compound, space group, case, functional, remark, result
Y2Mg, P4/mmm, -, PBEsol, -, density of states within about 0.4 eV of the Fermi level 1.252 states/eV per atom
Sn3TaSSe7, Pm, "selenium-site bismuth (Bi_Se) (site 7 of 7), doped with 14.3% bismuth", rev-vdW-DF2, "doubtful: the average over energy may be far from the value at the Fermi level itself, and can even change the other way", density of states within about 0.4 eV of the Fermi level 0.279 states/eV per atom
MnGa2SbO8, Cmmm, "neutral Ga vacancy, 24-atom cell", HSE06, -, density of states within about 0.4 eV of the Fermi level 0.083 states/eV per atom; spin polarisation near the Fermi level 94.77 %; net spin moment of the cell 1 μB; largest spin moment on one atom 2.527 μB
famatinite (Cu3SbS4), -, "antimony-site aluminum (Al_Sb), 1 out of 4", PBEsol, -, density of states within about 0.4 eV of the Fermi level 0.408 states/eV per atom
CoSi, C2/m, -, PBEsol, -, density of states within about 0.4 eV of the Fermi level 0.563 states/eV per atom
Cu2TiHfGe4, P4mm, "neutral vacant titanium site (Va_Ti), 32-atom simulation cell", PBEsol, -, density of states within about 0.4 eV of the Fermi level 0.413 states/eV per atom
Al8Co4Sc, Immm, "aluminum-site lead (Pb_Al) (next to 5 Al, 4 Co and 1 Sc), 1 out of 16", r2SCAN+SOC, -, density of states within about 0.4 eV of the Fermi level 0.642 states/eV per atom
Al5BN3As3, P3m1, "Se substituting for As (site 3 of 3), 1 in 12", PBEsol, -, density of states within about 0.4 eV of the Fermi level 0.157 states/eV per atom